DFT results

We ran GGA-PBEsol on the BaSr2O3(100) surface [Immm, No. 71] (3.7 Å thin film) and found that its electron affinity χ is 1.20 eV.

When the In5N2PAs2(11-20) surface [R3m, No. 160] (5.9 Å thin film) is calculated with GGA-PBEsol, the electron affinity χ is 4.54 eV.

We ran HSE on the double perovskite MgLa2PtO6(010) surface (5.6 Å thin film) and found that its electron affinity χ is 4.21 eV.

We ran HSE on a nanosheet of SnZrO3 [R-3, No. 148] (thickness of 2 layers) and found that its electron affinity χ is 2.24 eV.

When the GaAlN2(010) surface [Pna2_1, No. 33] (15.7 Å thin film) is calculated with r²SCAN, the electron affinity χ is 3.04 eV.

We ran rVV10 on a nanosheet of AsSeCl [C2/m, No. 12] (thickness of 2 layers) and found that its electron affinity χ is 5.01 eV.

When the (110) surface of TlCuHfS3 [Cmcm] (10.6 Å film) is calculated with r²SCAN, the electron affinity χ is 3.78 eV.

When a (110) slab of BaSiF6 (barium fluorosilicate) [Fm-3m, No. 225] (12.1 Å thin film) is calculated with r2SCAN+D4, the electron affinity χ is 1.79 eV.

When the VNbO4(110) surface [C2/m, No. 12] (3.7 Å thin film) is calculated with r²SCAN, the electron affinity χ is 4.41 eV.

We ran BEEF-vdW on the LaY2ScO6(010) surface [Cm, No. 8] (7.4 Å thin film) and found that its electron affinity χ is 2.18 eV.

We ran HSE on the In3AlN2As2(010) surface [Cm, No. 8] (9.1 Å thin film) and found that its electron affinity χ is 4.49 eV.

When a nanosheet of InBr3 (indium(III) bromide) [C2/m, No. 12] (thickness of 3 layers) is calculated with rev-vdW-DF2, the electron affinity χ is 4.88 eV.